Rh2InGa2 (P4/mbm) | DFT-r2SCAN | unscreened plasma energy of free electrons: 4.85 eV | least unscreened plasma energy over polarisations: 3.71 eV | lowest plasmon: 15.40 eV | sunlight absorbed by an opaque piece: 45 % | daylight through a 10 nm film: 28 % | width of hyperbolic range: 0.00 eV
Sr2Zn2Al (Immm) | DFT-r2SCAN | unscreened plasma energy of free electrons: 4.30 eV | least unscreened plasma energy over polarisations: 2.67 eV | lowest plasmon: 10.40 eV | plasmonic quality −ε1/ε2 at 633 nm: 0.58 | sunlight absorbed by an opaque piece: 39 % | daylight through a 10 nm film: 32 %
hexagonal Y<sub>3</sub>PtZn<sub>3</sub>Si<sub>2</sub> (P-62m) | DFT-r2SCAN | unscreened plasma energy of free electrons: 2.82 eV | least unscreened plasma energy over polarisations: 2.73 eV | lowest plasmon: 14.52 eV | sunlight absorbed by an opaque piece: 50 % | daylight through a 10 nm film: 26 % | width of hyperbolic range: 0.00 eV
hexagonal TaNbInC (P-6m2) | DFT-r2SCAN | unscreened plasma energy of free electrons: 4.34 eV | least unscreened plasma energy over polarisations: 3.03 eV | lowest plasmon: 17.77 eV | sunlight absorbed by an opaque piece: 47 % | daylight through a 10 nm film: 25 % | width of hyperbolic range: 0.00 eV